Simulation summary

Crystal  Space group  Theory  Result
MgGeAs2  I-42d  first-order quasi-harmonic phonons in HSE06 (with r²SCAN's k-mesh correction)  vibrationally corrected HSE06 volume V at room temperature 24.84 Å³/atom; proportion of the positive thermal expansion contribution cancelled by negative-Grüneisen phonons at room temperature in HSE06 29 %; αa(300 K) from HSE06 7.2 10⁻⁶/K; axial TEC (1/b)(db/dT) at room temperature from HSE06 7.2 10⁻⁶/K; c-axis CTE (HSE06, 300 K) 0.7 10⁻⁶/K; CLTE in the direction of lowest expansion (HSE06, 300 K) 0.7 10⁻⁶/K
monoclinic Lu2O2(O2)  C2/m, monoclinic  first-order quasi-harmonic phonons in HSE06 (with r²SCAN's k-mesh correction)  vibrationally corrected HSE06 volume V at room temperature 12.33 Å³/atom; proportion of the positive thermal expansion contribution cancelled by negative-Grüneisen phonons at room temperature in HSE06 0.00 %